Calculated properties

PET-MAD-S 1.6 (machine-learned potential) run on (100) Cd2MgS3 surface (No. 31), t_film = 8.2 Å finished: surface energy = 0.52 J/m^2
RPBE run on (010) W3Ge2Si4 surface (No. 12), t_film = 6.9 Å (remark: doubtful: it includes the strain energy of another functional's geometry) finished: surface energy = 1.87 J/m^2